- Ni adatom on free-standing monolayer 2H-MoTe2: r2SCAN+rVV10 (remark: the same atoms are lower as another defect; such values missed their lab check) (+1/0) donor level above the valence band -0.22 eV, (+1/0) donor level below the conduction band 1.39 eV, position of the +1/0 defect transition level relative to E_vac -5.29 eV
- low-cristobalite SiO2 (101) facet terminated by single silanols at 4.9/nm², B atom (in B2H5; bonded to 3 H and B, and to O of the surface) of the adsorbed product of the step O-H* + B2H6 → O-B2H5* + H2, areal coverage of 0.61 per square nanometer: PBEsol ΔSCF on r2SCAN+rVV10 geometries (remark: not checked against measurements; the product may have lower forms) B 1s XPS chemical shift referenced to the B atom bonded to B and 4 H in the free B2H6 molecule 0.67 eV
- gas-phase reaction Al(CH3CH2CH2CH2)(CH3)2 → Al(CH3) + CH3CH2CH2CH2CH3: r2SCAN-D4//PBE0-D3(BJ) (remark: not checked against measurements) reaction enthalpy at 298 K 163.7 kJ/mol
- CH3CH(CH3)CH(CH3)CH3* on Ru(0001): rev-vdW-DF2 (remark: this method missed its lab check on binding energies) harmonic free energy of adsorption at 10 Pa and 200 °C 0.44 eV, harmonic free energy of adsorption at 10 Pa and 300 °C 0.68 eV, harmonic free energy of adsorption at 10 Pa and 400 °C 0.92 eV
- amorphous InGaZnO4 of low density (5.24 g/cm³), O atom (bonded to 1 In and 2 Ga at 1.84 to 2.10 Å), defect-free, quenched sample 5: HSE06 on r2SCAN geometries (remark: such values missed their lab check; a learned potential made the glass) ¹⁷O quadrupole coupling C_Q (eQV_zz/h) 5.67 MHz
- gas-phase ligand-exchange reaction SiH(CH3)3 + SiH2Cl2 → SiHCl(CH3)2 + SiH2ClCH3: ωB97X-D3(BJ) reaction entropy ΔS_r (298 K, 1 bar) 14.9 J/(mol K), zero-point vibrational energy contribution to the heat of reaction 0.2 kJ/mol
- a-InGaZnO (In:Ga:Zn = 2:3:1) with one O atom replaced by N, O site, d(O–Ga) = 1.88, 2.02 Å, d(O–Zn) = 2.12 Å and d(O–In) = 2.22 Å in the defect-free cell: HSE06 (relaxed in HSE06) (remark: a learned potential made the glass; not checked against measurements, and a related check on crystals missed; one site in one model) (+1/0) donor level below the conduction band 1.41 eV, (0/-1) acceptor level below the conduction band 1.35 eV, (+1/-1) transition level above the valence band 1.46 eV, (+1/0) donor level above the valence band 1.43 eV, (0/-1) acceptor level above the valence band 1.49 eV
- tetragonal (P42/nmc) ZrO2 with Ge on 6.25% of the cation sites, stress-free, one quasi-random Zr30Ge2O64 cell: DFT (r2SCAN) (remark: the same calculation in r2SCAN+rVV10 missed its lab check) E − E_Pca2_1 -14.9 meV per formula unit